When the CH2CHC(O)CHCHC/Rh(211) adsorption system is calculated with rev-vdW-DF2, the shortest interfacial C–Rh bond, adsorbate C to surface Rh is 1.99 Å, the shortest interfacial O–Rh bond, adsorbate O to surface Rh is 2.13 Å, the maximum C–C bond distance in the adsorbate is 1.47 Å and the internal C-O bond length of the adsorbate is 1.33 Å.